Simulation summary

Ga7AlSb8 (F-43m), Ga vacancy, site 4a at 0 0 0 by r2SCAN+rVV10 with HSE06 band edges => (0/-) charge transition level above the VBM 0.02 eV, (0/-) charge transition level below the CBM 0.91 eV, (-/3-) charge transition level above the VBM 0.55 eV, (-/3-) charge transition level below the CBM 0.38 eV
Ag2CdGeS4 (Pmn21), Sb on Ge's site by r2SCAN with HSE06 band edges => (+/0) charge transition level above the VBM 1.15 eV, (+/0) charge transition level below the CBM 0.61 eV, (0/-) charge transition level above the VBM 1.35 eV, (0/-) charge transition level below the CBM 0.41 eV
monoclinic hafnia, Ba substitutional on Hf by HSE06 (remark: the host may rearrange around Ba_Hf(+1); a lower state of Ba_Hf(+1) may be missing; shallow levels aren't counted) => most positive stable charge state 1 e
podlesnoite (BaCa2(CO3)2F2), (111) facet, top layer O, then O and CaC, from the bulk band edges by HSE06 => electron affinity (EA) 0.4 eV